Computed values

1. ZrC5H5Br3 in No. 2, CB electrons: HSE06+SOC (remark: The electrons are so heavy that they may hop rather than move in bands, which the calculation assumes) S (600 K, doping 1e+18 cm⁻³) -786 μV K⁻¹, S (600 K, doping 1e+19 cm⁻³) -588 μV K⁻¹, S (600 K, doping 1e+20 cm⁻³) -389 μV K⁻¹, S (600 K, doping 1e+21 cm⁻³) -184 μV K⁻¹
2. SrYCuTe3 in No. 63, holes in the valence band: HSE06+SOC S (600 K, doping 1e+18 cm⁻³) 502 μV K⁻¹, S (600 K, doping 1e+19 cm⁻³) 310 μV K⁻¹, S (600 K, doping 1e+20 cm⁻³) 154 μV K⁻¹, S (600 K, doping 1e+21 cm⁻³) 43 μV K⁻¹
3. Tl2HgSiSe4 in No. 121, holes in the valence band: HSE06+SOC S (600 K, doping 1e+18 cm⁻³) 570 μV K⁻¹, S (600 K, doping 1e+19 cm⁻³) 372 μV K⁻¹, S (600 K, doping 1e+20 cm⁻³) 180 μV K⁻¹, S (600 K, doping 1e+21 cm⁻³) 55 μV K⁻¹
4. LiH2PO2 in No. 12, holes in the valence band: r2SCAN+SOC (remark: The holes are so heavy that they may hop rather than move in bands, which the calculation assumes) S (600 K, doping 1e+18 cm⁻³) 797 μV K⁻¹, S (600 K, doping 1e+19 cm⁻³) 598 μV K⁻¹, S (600 K, doping 1e+20 cm⁻³) 400 μV K⁻¹, S (600 K, doping 1e+21 cm⁻³) 204 μV K⁻¹
5. Hg2ZnSe3 in No. 9, CB electrons: r2SCAN+SOC (remark: The undoped crystal's own electrons and holes change the coefficient by 10 μV/K or more up to 10¹⁸ per cm³ at 600 K and up to 10¹⁹ at 900 K, and the second set's often at heavier doping and lower temperature too. Those values hang on the gap, and on giving electrons and holes the same relaxation time. r2SCAN usually makes a gap too narrow. HSE06 gives these bands a gap of 0.47 eV) S (600 K, doping 1e+18 cm⁻³) -84 μV K⁻¹, S (600 K, doping 1e+19 cm⁻³) -77 μV K⁻¹
6. Zr3Pd4Bi2Sb2 in No. 121, CB electrons: HSE06+SOC S (600 K, doping 1e+18 cm⁻³) -612 μV K⁻¹, S (600 K, doping 1e+19 cm⁻³) -420 μV K⁻¹, S (600 K, doping 1e+20 cm⁻³) -242 μV K⁻¹, S (600 K, doping 1e+21 cm⁻³) -98 μV K⁻¹
7. BiRe2O6 in No. 15, CB electrons: r2SCAN+SOC (remark: The undoped crystal's own electrons and holes change the coefficient by 10 μV/K or more up to 10²¹ per cm³ at 300 K, up to 10²¹ at 600 K and up to 10²¹ at 900 K, and the second set's often at heavier doping and lower temperature too. Those values hang on the overlap, and on giving electrons and holes the same relaxation time. r2SCAN can close a real gap. HSE06 gives these bands no gap) S (600 K, doping 1e+18 cm⁻³) -14 μV K⁻¹, S (600 K, doping 1e+19 cm⁻³) -14 μV K⁻¹, S (600 K, doping 1e+20 cm⁻³) -13 μV K⁻¹, S (600 K, doping 1e+21 cm⁻³) -4 μV K⁻¹
8. CaV2O6 in C2/m, holes: r2SCAN+SOC S (600 K, doping 1e+18 cm⁻³) 818 μV K⁻¹, S (600 K, doping 1e+19 cm⁻³) 619 μV K⁻¹, S (600 K, doping 1e+20 cm⁻³) 421 μV K⁻¹, S (600 K, doping 1e+21 cm⁻³) 223 μV K⁻¹
9. GeSb2Te4 in R3m, holes: HSE06+SOC S (600 K, doping 1e+18 cm⁻³) 44 μV K⁻¹, S (600 K, doping 1e+19 cm⁻³) 64 μV K⁻¹, S (600 K, doping 1e+20 cm⁻³) 98 μV K⁻¹, S (600 K, doping 1e+21 cm⁻³) 39 μV K⁻¹
10. CaScO(BO3) in No. 62, CB electrons: r2SCAN+SOC S (600 K, doping 1e+18 cm⁻³) -721 μV K⁻¹, S (600 K, doping 1e+19 cm⁻³) -523 μV K⁻¹, S (600 K, doping 1e+20 cm⁻³) -325 μV K⁻¹, S (600 K, doping 1e+21 cm⁻³) -133 μV K⁻¹
11. beta-SnS in No. 63, holes in the valence band: HSE06+SOC S (600 K, doping 1e+18 cm⁻³) 442 μV K⁻¹, S (600 K, doping 1e+19 cm⁻³) 259 μV K⁻¹, S (600 K, doping 1e+20 cm⁻³) 121 μV K⁻¹
12. RbCa2Nb3O10 in No. 123, CB electrons: r2SCAN+SOC S (600 K, doping 1e+18 cm⁻³) -544 μV K⁻¹, S (600 K, doping 1e+19 cm⁻³) -348 μV K⁻¹, S (600 K, doping 1e+20 cm⁻³) -173 μV K⁻¹, S (600 K, doping 1e+21 cm⁻³) -43 μV K⁻¹
13. β-TaON, holes in the valence band: r2SCAN+SOC S (600 K, doping 1e+18 cm⁻³) 784 μV K⁻¹, S (600 K, doping 1e+19 cm⁻³) 586 μV K⁻¹, S (600 K, doping 1e+20 cm⁻³) 389 μV K⁻¹, S (600 K, doping 1e+21 cm⁻³) 207 μV K⁻¹
14. AgMg2GaTe4 in No. 121, CB electrons: r2SCAN+SOC S (600 K, doping 1e+18 cm⁻³) -522 μV K⁻¹, S (600 K, doping 1e+19 cm⁻³) -328 μV K⁻¹, S (600 K, doping 1e+20 cm⁻³) -159 μV K⁻¹, S (600 K, doping 1e+21 cm⁻³) -63 μV K⁻¹
15. Cu2HgSiSeS3 in Cm, electrons: HSE06+SOC S (600 K, doping 1e+18 cm⁻³) -382 μV K⁻¹, S (600 K, doping 1e+19 cm⁻³) -196 μV K⁻¹, S (600 K, doping 1e+20 cm⁻³) -81 μV K⁻¹
16. antifluorite K2S, holes in the valence band: HSE06+SOC (remark: The holes are so heavy that they may hop rather than move in bands, which the calculation assumes) S (600 K, doping 1e+18 cm⁻³) 947 μV K⁻¹, S (600 K, doping 1e+19 cm⁻³) 749 μV K⁻¹, S (600 K, doping 1e+20 cm⁻³) 550 μV K⁻¹, S (600 K, doping 1e+21 cm⁻³) 352 μV K⁻¹